indium zinc oxide (amorphous, 5 In per 1 Zn), In atom (neighbours O at 2.05, 2.14, 2.20, 2.26 and 2.32 Å; nearest metal In at 3.29 Å; 3.48 Å from the defect) at an O vacancy (charge +1; the missing O was bonded to 3 In; nearest metals In at 2.3 Å, In at 2.4 Å, In at 2.8 Å, In at 3.0 Å and In at 3.2 Å) | LAK on r2SCAN geometries (remark: not checked against measurements; a learned potential made the glass; it may ionize in a larger cell; the isotropic part lacks core polarization; this form is never the stable one in HSE06) | isotropic hyperfine interaction with the indium-115 nucleus: 128 MHz | principal value of A(¹¹⁵In) with the smallest magnitude: 126 MHz | intermediate-magnitude principal value of the ¹¹⁵In hyperfine tensor: 127 MHz | ¹¹⁵In A-tensor principal value (largest by absolute value): 130 MHz
melt-quenched amorphous InGaZnO4 (quench rate 3 K/ps), In atom (neighbours O at 2.05, 2.08, 2.08, 2.27 and 2.48 Å; nearest metal In at 3.17 Å; 4.04 Å from the defect) at an O vacancy (charge +1; the missing O was bonded to 2 In and 1 Zn; nearest metals In at 2.0 Å, In at 2.1 Å, Zn at 2.1 Å, Ga at 2.9 Å and Zn at 3.4 Å) | HSE06 on r2SCAN geometries (remark: not checked against measurements; a learned potential made the glass; this method's Ga and In couplings were 30 to 70% too small in two measured radicals; the isotropic part lacks core polarization; this form is never the stable one in HSE06) | isotropic hyperfine interaction with the indium-115 nucleus: 128 MHz | principal value of A(¹¹⁵In) with the smallest magnitude: 124 MHz | intermediate-magnitude principal value of the ¹¹⁵In hyperfine tensor: 125 MHz | ¹¹⁵In A-tensor principal value (largest by absolute value): 136 MHz
indium zinc oxide (amorphous, 1 In per 2 Zn), In atom (neighbours O at 2.10, 2.11, 2.11, 2.12 and 2.20 Å; nearest metal Zn at 3.00 Å; 5.31 Å from the defect) at an O vacancy holding one H (charge 0; as H on metal; the missing O was bonded to 3 Zn; nearest metals Zn at 1.6 Å, Zn at 1.7 Å, Zn at 2.8 Å, Zn at 3.1 Å and In at 3.2 Å) | LAK on r2SCAN geometries (remark: not checked against measurements; a learned potential made the glass; the isotropic part lacks core polarization; this form is never the stable one in HSE06) | isotropic hyperfine interaction with the indium-115 nucleus: 32.7 MHz | principal value of A(¹¹⁵In) with the smallest magnitude: 31.7 MHz | intermediate-magnitude principal value of the ¹¹⁵In hyperfine tensor: 32.4 MHz | ¹¹⁵In A-tensor principal value (largest by absolute value): 34.0 MHz
a-In–Ga–Zn–O with cation ratio In:Ga:Zn = 1:4:1, metal with the most spin at an O vacancy (charge +1) | LAK on r2SCAN geometries (remark: not checked against measurements; a learned potential made the glass; the isotropic part lacks core polarization; such forms are almost never the stable ones) | isotropic ¹¹⁵In hyperfine coupling (mean over 5 sites where that is In): 5022 MHz | isotropic part of the ¹¹⁵In hyperfine tensor (lowest across 5 sites where the atom concerned is In): 1812 MHz | ¹¹⁵In isotropic hyperfine constant A_iso (highest of the 5 sites at which that atom is In): 8488 MHz | scatter (1σ) of the isotropic ¹¹⁵In hyperfine coupling (over 5 sites where that is In): 2673 MHz
amorphous In-Zn oxide (In:Zn = 2:1), In atom (neighbours O at 2.10, 2.11, 2.21, 2.25 and 2.35 Å; nearest metal Zn at 3.09 Å; 2.03 Å from the defect) at an O vacancy holding one H (charge 0; as H on metal; the missing O was bonded to 3 In; nearest metals In at 2.0 Å, In at 2.0 Å, In at 2.7 Å, In at 3.4 Å and In at 3.5 Å) | LAK on r2SCAN geometries (remark: not checked against measurements; a learned potential made the glass; it may ionize in a larger cell; the isotropic part lacks core polarization; this form is never the stable one in HSE06) | isotropic hyperfine interaction with the indium-115 nucleus: 606 MHz | principal value of A(¹¹⁵In) with the smallest magnitude: 575 MHz | intermediate-magnitude principal value of the ¹¹⁵In hyperfine tensor: 578 MHz | ¹¹⁵In A-tensor principal value (largest by absolute value): 665 MHz
a-In–Ga–Zn–O with cation ratio In:Ga:Zn = 3:2:1, In atom (neighbours O at 2.08, 2.16, 2.20, 2.25, 2.26 and 2.30 Å; nearest metal In at 3.09 Å; 4.39 Å from the defect) at an O vacancy holding two H (charge +1; as H2; the missing O was bonded to 2 In, 1 Ga and 1 Zn; nearest metals Ga at 2.0 Å, Zn at 2.6 Å, In at 2.8 Å, In at 3.1 Å and In at 3.6 Å) | HSE06 on r2SCAN geometries (remark: not checked against measurements; a learned potential made the glass; it may ionize in a larger cell; this method's Ga and In couplings were 30 to 70% too small in two measured radicals; the isotropic part lacks core polarization; this form is never the stable one in HSE06) | isotropic hyperfine interaction with the indium-115 nucleus: 51.1 MHz | principal value of A(¹¹⁵In) with the smallest magnitude: 49.6 MHz | intermediate-magnitude principal value of the ¹¹⁵In hyperfine tensor: 50.0 MHz | ¹¹⁵In A-tensor principal value (largest by absolute value): 53.6 MHz
indium gallium oxide (amorphous, 2 In per 1 Ga), In atom (neighbours O at 2.07, 2.14, 2.15 and 2.22 Å; nearest metal Ga at 3.05 Å; 2.13 Å from the defect) with the most spin in its sphere at an O vacancy (charge +1; the missing O was bonded to 4 In; nearest metals In at 2.1 Å, In at 2.2 Å, In at 2.4 Å, In at 2.5 Å and Ga at 3.4 Å) | DFT-r2SCAN (remark: not checked against measurements; a learned potential made the glass; it may ionize in a larger cell; this method's Ga and In couplings were 30 to 70% too small in two measured radicals; the isotropic part lacks core polarization; this form is never the stable one in HSE06) | isotropic hyperfine interaction with the indium-115 nucleus: 1479 MHz | principal value of A(¹¹⁵In) with the smallest magnitude: 1445 MHz | intermediate-magnitude principal value of the ¹¹⁵In hyperfine tensor: 1447 MHz | ¹¹⁵In A-tensor principal value (largest by absolute value): 1544 MHz
indium zinc oxide (amorphous, 1 In per 5 Zn), In atom (neighbours O at 2.08, 2.12, 2.15, 2.17, 2.33 and 2.46 Å; nearest metal Zn at 2.97 Å; 5.21 Å from the defect) at an O vacancy (charge +1; the missing O was bonded to 4 Zn; nearest metals Zn at 1.8 Å, Zn at 1.9 Å, Zn at 2.0 Å, Zn at 2.5 Å and Zn at 3.2 Å) | LAK on r2SCAN geometries (remark: not checked against measurements; a learned potential made the glass; the isotropic part lacks core polarization; this form is never the stable one in HSE06) | isotropic hyperfine interaction with the indium-115 nucleus: 14.8 MHz | principal value of A(¹¹⁵In) with the smallest magnitude: 12.6 MHz | intermediate-magnitude principal value of the ¹¹⁵In hyperfine tensor: 12.8 MHz | ¹¹⁵In A-tensor principal value (largest by absolute value): 19.1 MHz
a-In–Ga–Zn–O with cation ratio In:Ga:Zn = 2:3:1, In atom (neighbours O at 2.04, 2.11, 2.14, 2.20 and 2.25 Å; nearest metal Zn at 3.06 Å; 4.73 Å from the defect) at an O vacancy (charge +1; the missing O was bonded to 1 In, 1 Ga and 2 Zn; nearest metals Zn at 1.9 Å, Zn at 1.9 Å, Ga at 2.0 Å, In at 2.4 Å and In at 3.3 Å) | LAK on r2SCAN geometries (remark: not checked against measurements; a learned potential made the glass; the structure isn't a minimum in HSE06; the isotropic part lacks core polarization; this form is never the stable one in HSE06) | isotropic hyperfine interaction with the indium-115 nucleus: 42.3 MHz | principal value of A(¹¹⁵In) with the smallest magnitude: 41.9 MHz | intermediate-magnitude principal value of the ¹¹⁵In hyperfine tensor: 42.1 MHz | ¹¹⁵In A-tensor principal value (largest by absolute value): 43.0 MHz
a-In–Ga–Zn–O with cation ratio In:Ga:Zn = 1:3:2, In atom (neighbours O at 2.04, 2.16, 2.18, 2.21, 2.21 and 2.30 Å; nearest metal Ga at 2.98 Å; 4.09 Å from the defect) at interstitial H (charge 0; as H on metal; nearest metals Zn at 1.6 Å, Ga at 2.5 Å, Zn at 2.8 Å, Ga at 3.0 Å and In at 3.2 Å) | HSE06 on r2SCAN geometries (remark: a learned potential made the glass; the structure isn't a minimum in HSE06; this method's Ga and In couplings were 30 to 70% too small in two measured radicals; the isotropic part lacks core polarization; this form is never the stable one in HSE06) | isotropic hyperfine interaction with the indium-115 nucleus: -24.5 MHz | principal value of A(¹¹⁵In) with the smallest magnitude: -21.0 MHz | intermediate-magnitude principal value of the ¹¹⁵In hyperfine tensor: -26.1 MHz | ¹¹⁵In A-tensor principal value (largest by absolute value): -26.4 MHz
amorphous In-Ga-Zn oxide (In:Ga:Zn = 2:1:1), In atom (neighbours O at 2.07, 2.11, 2.12, 2.18 and 2.19 Å; nearest metal In at 3.08 Å; 4.95 Å from the defect) at an O vacancy (charge +1; the missing O was bonded to 2 In and 2 Zn; nearest metals Zn at 2.2 Å, In at 2.2 Å, In at 2.3 Å, Zn at 2.5 Å and Zn at 3.5 Å) | LAK on r2SCAN geometries (remark: not checked against measurements; a learned potential made the glass; it may ionize in a larger cell; the isotropic part lacks core polarization; this form is never the stable one in HSE06) | isotropic hyperfine interaction with the indium-115 nucleus: 80.0 MHz | principal value of A(¹¹⁵In) with the smallest magnitude: 78.0 MHz | intermediate-magnitude principal value of the ¹¹⁵In hyperfine tensor: 78.0 MHz | ¹¹⁵In A-tensor principal value (largest by absolute value): 83.0 MHz
amorphous In-Ga-Zn oxide (In:Ga:Zn = 2:1:2), In atom (neighbours O at 2.06, 2.07, 2.13 and 2.13 Å; nearest metal Zn at 3.14 Å; 1.91 Å from the defect) at an O vacancy (charge +1; the missing O was bonded to 1 In, 1 Ga and 1 Zn; nearest metals Zn at 1.8 Å, In at 1.9 Å, Ga at 2.4 Å, Zn at 3.0 Å and In at 3.3 Å) | HSE06 on r2SCAN geometries (remark: not checked against measurements; a learned potential made the glass; this method's Ga and In couplings were 30 to 70% too small in two measured radicals; the isotropic part lacks core polarization; this form is never the stable one in HSE06) | isotropic hyperfine interaction with the indium-115 nucleus: 997 MHz | principal value of A(¹¹⁵In) with the smallest magnitude: 955 MHz | intermediate-magnitude principal value of the ¹¹⁵In hyperfine tensor: 958 MHz | ¹¹⁵In A-tensor principal value (largest by absolute value): 1079 MHz